Calculated properties

formula  symmetry  system  functional  result
ZrNb3V8  P3m1  Ta substituting for V (site 2 of 4), 1 in 24  AM05  DOS near EF (about ±0.4 eV) 1.181 states/eV per atom
ordered InP0.5As0.5  P-6m2  -  r²SCAN+rVV10  DOS near EF (about ±0.2 eV) 0.333 states/eV per atom; Fermi velocity averaged over the Fermi surface 6.872 10⁵ m/s